First-principles data

Crystal & Space group & System & Functional & Lowest zone-center optical phonon frequency (negative if imaginary) [cm^-1] \\
\hline
MgCuO2 & P-6m2 & - & SevenNet-l3i5 (machine-learned potential) & 190.3 \\
Mg2SnGeO6 & R3 & - & SevenNet-0 (machine-learned potential) & 158.4 \\
L12 TiCo$_{3}$ & Pm$\bar{3}$m & - & PET-OMat-S (machine-learned potential) & 191.0 \\
intermetallic TiW & Pm$\bar{3}$m & -2.4% uniaxial strain along [111] & r2SCAN & 247.4 \\
strontium lanthanum aluminum oxide SrLaAlO$_{4}$ & I4mm & - & MACE-MPA-0 (machine-learned potential) & 110.3 \\
CuZnNI & R3m & - & PET-OMat-S (machine-learned potential) & -66.95 \\
zirconium scandium nitride ZrSc$_{3}$N$_{4}$ & Pm$\bar{3}$m & - & PET-OMAD-S (machine-learned potential) & 236.3 \\
gallium aluminum oxide GaAlO$_{3}$ & I4/mcm & - & PBE & -334.0 \\